| Crystal | Space group | Case | Functional | Remark | ΔEf [eV] |
|---|---|---|---|---|---|
| CoC4N2H4Cl2 | - | neutral C-on-Cl antisite in a sheet, 26-atom cell, from the pure elements | DFT-PBEsol | doubtful | 4.64 |
| Al8As7Sb | Cm | neutral Al interstitial, 48-atom cell, from the pure elements | MACE-MPA-0 (machine-learned potential) | - | 1.76 |